r2SCAN run on AgPdY2 (P2_1/m, no. 11) finished: states at the Fermi level = 0.54 per eV per atom
r2SCAN run on Y3Ga4Ge2 (C2/m) finished: states at the Fermi level = 0.26 per eV per atom
r2SCAN run on Mn12Th (I-4m2, no. 119) finished: states at the Fermi level = 0.68 per eV per atom
r2SCAN run on GeNi2Y5 (I4/mcm, no. 140) finished: states at the Fermi level = 0.88 per eV per atom
r2SCAN run on MgMnSb (Pnma) finished: states at the Fermi level = 0.46 per eV per atom
r2SCAN run on Y3Pd4Si4 (Immm) finished: states at the Fermi level = 0.54 per eV per atom
r2SCAN run on B5Cu3Pd9 (P-62m, no. 189) finished: states at the Fermi level = 0.24 per eV per atom
r2SCAN run on ErRhSn (P-62m) finished: states at the Fermi level = 0.53 per eV per atom
r2SCAN run on NbRu2Zr3 (P4/mmm, no. 123) finished: states at the Fermi level = 0.64 per eV per atom
r2SCAN run on As3Sb3Sc10 (P-62m, no. 189) finished: states at the Fermi level = 0.59 per eV per atom
r2SCAN run on Al3PdSi2Y3 (P-62m, no. 189) finished: states at the Fermi level = 0.37 per eV per atom
r2SCAN run on SrRhSn (C2/m) finished: states at the Fermi level = 0.41 per eV per atom
r2SCAN run on Mg2NiCu (P4/mmm) finished: states at the Fermi level = 0.37 per eV per atom
r2SCAN run on GaMgPd4Sc2 (P4/mmm, no. 123) finished: states at the Fermi level = 0.51 per eV per atom
r2SCAN run on EuGa (C2/m, no. 12) finished: states at the Fermi level = 0.75 per eV per atom
r2SCAN run on AlCePd2 (Pnma, no. 62) finished: states at the Fermi level = 0.67 per eV per atom
r2SCAN run on LaYRu (P-62m) finished: states at the Fermi level = 0.71 per eV per atom
r2SCAN run on La2Zn (I4/mmm, no. 139) finished: states at the Fermi level = 0.70 per eV per atom
r2SCAN run on LaRuSrY2 (P4/mmm, no. 123) finished: states at the Fermi level = 0.71 per eV per atom
r2SCAN run on C2La6NS3 (C2/m, no. 12) finished: states at the Fermi level = 0.20 per eV per atom
r2SCAN run on Hf9W4Fe (P63/mmc) finished: states at the Fermi level = 0.93 per eV per atom
r2SCAN run on Ba2NNiPt (P4/mmm, no. 123) finished: states at the Fermi level = 0.31 per eV per atom
r2SCAN run on Pd9SbTi2 (P4/mmm, no. 123) finished: states at the Fermi level = 0.40 per eV per atom
r2SCAN run on AgGaMg (P-62m, no. 189) finished: states at the Fermi level = 0.27 per eV per atom
r²SCAN+rVV10 run on AgBi2In (P4/mmm, no. 123) finished: states at the Fermi level = 0.38 per eV per atom
r2SCAN run on NdAg2Si2 (I4/mmm) finished: states at the Fermi level = 0.21 per eV per atom
r2SCAN run on Rh3Pt (Pm-3m) finished: states at the Fermi level = 1.47 per eV per atom
r2SCAN run on Cu2GaPd5 (Pbam, no. 55) finished: states at the Fermi level = 0.25 per eV per atom
r2SCAN run on GeIr2LaP (P4/nmm, no. 129) finished: states at the Fermi level = 0.42 per eV per atom
r2SCAN run on NbRu2Sc (P4/mmm, no. 123) finished: states at the Fermi level = 0.24 per eV per atom
r2SCAN run on Ta3Nb2Au (P4/mmm) finished: states at the Fermi level = 0.83 per eV per atom
r2SCAN run on Ba2GaPd2 (Fdd2, no. 43) finished: states at the Fermi level = 0.65 per eV per atom